| Formula | Space group | System | Functional | Remark | Result |
|---|---|---|---|---|---|
| the reaction CH3O* → CH3* + O* on Ru(10-11) | - | - | RPBE//rev-vdW-DF2 | not checked against measurements | reaction energy (each species adsorbed separately) -0.81 eV |
| gas-phase reaction Ru(dmpd)2 + NH3 → Ru(dmpd)(NH2) + Hdmpd | - | dmpd: 2,4-dimethylpentadienyl | transition-state theory on ωB97M-V//PBE0-D3(BJ) | not checked against measurements; the saddle lies below the separated products; the barrier from the reactants' complex may be much higher | log10 of the rate per molecule in s⁻¹ under 100 Pa of the co-reactant (200 °C) -7.9; log10 of the rate per molecule in s⁻¹ under 100 Pa of the co-reactant (300 °C) -6.1; log10 of the rate per molecule in s⁻¹ under 100 Pa of the co-reactant (400 °C) -4.9 |
| monoclinic HfO$_2$ | P2$_1$/c | $\mathrm{C_{O}}$ center, most stable geometry for each charge state | r²SCAN | not checked against measurements | relaxation volume (charge +3, Fermi level at the valence band top) -2.0 Å³; relaxation volume (charge +3, Fermi level at the conduction band bottom) 0.6 Å³ |
| clean anatase TiO$_2$(101) surface | - | F atom (in F5Mo; bonded to Mo; F-Mo 1.81 Å; one of 2 alike) of reacted MoF6 (split into F5Mo (on O and Ti) and F (on Ti)), θ = 0.86 nm⁻² | PBEsol ΔSCF on r²SCAN+rVV10 geometries | its lab check passed, but had no case like this; other products may be lower; less sure, as electrons probably drifted into a level that the hole pulls down | core-level F 1s binding energy (from the vacuum level of the adsorbate-free surface, calibrated to one measured line) 691.17 eV |
| clean surface of InGaZnO$_4$ in the amorphous phase | - | N atom (in C10H30N5Ta; bonded to 2 C and Ta; one of 3 alike) of reacted Ta(NMe2)5 (split into C8H24N4Ta (on Ga and O) and C2H6N (on Ga)), θ = 0.86 nm⁻² | PBEsol ΔSCF on r²SCAN+rVV10 geometries | its lab check passed, but had no case like this; one small patch, and a learned potential made the glass; other products may be lower | core-level N 1s binding energy (from the vacuum level of the adsorbate-free surface, calibrated to one measured line) 403.93 eV |
| bare NiSi(010), in the setting Pnma, whose b is the shortest axis | - | Cl atom (bonded to Si, and to Ni of the surface; one of 2 alike) of intact adsorbed SiCl4, coverage 0.89 per nm² | r²SCAN ΔSCF on r²SCAN+rVV10 geometries | not checked against measurements; the thin slab distorts; the surface is metastable, as it has a lower form; at best metastable, as a reacted form is lower | core-level Cl 2p3/2 binding-energy shift (relative to Cl bonded to Si in gaseous SiCl4, after adding the adsorbate-free surface's work function) -3.55 eV; initial-state part of the Cl 2p3/2 shift (relative to Cl bonded to Si in gaseous SiCl4, after adding the adsorbate-free surface's work function) -0.62 eV; final-state (screening) part of the Cl 2p3/2 shift (relative to Cl bonded to Si in gaseous SiCl4, after adding the adsorbate-free surface's work function) -2.93 eV |
| solid Pb(Me)4 | - | molecular crystal, space group Pa-3, 8 formula units per primitive cell | rev-vdW-DF2 | this method missed its lab check on differences between like compounds; the crystal has an imaginary mode | change in zero-point energy on sublimation -4.7 kJ/mol |
| gas-phase dissociation AlCl2(dmp) → AlCl2 + dmp | - | dmp: 3-dimethylaminopropyl | B2GP-PLYP-D3(BJ)//ωB97X-D3(BJ) | not checked against measurements | bond dissociation energy at 0 K 4.76 eV |